Calculations on LaNi4Ge (Cmmm, no. 65) with PET-OMat-S (machine-learned potential) yield an atomic volume of 15 Å^3/atom.

With r2SCAN+SOC, we obtain for IrMnTe4 (P2/m) an average DOS within approximately ±0.2 eV of the Fermi level of 0.383 states/eV per atom, a largest atomic spin magnetic moment of 3.629 Bohr magnetons and a magnitude of the largest atomic orbital magnetic moment of 0.034 Bohr magnetons.